Simulation summary

tetragonal ZnBe3O4 (I-42m, no. 121), interstitial sodium atom (Na_i); r2SCAN meta-GGA (remark: with one Be atom pushed out of its site, may include the filling of a band); Na binding energy (one added atom) -5.05 eV; insertion voltage for a single Na atom -5.05 V
orthorhombic CaLu2O4 (Pnma, no. 62), interstitial sodium atom (Na_i); r2SCAN meta-GGA (remark: may include the filling of a band); Na binding energy (one added atom) -4.49 eV; insertion voltage for a single Na atom -4.49 V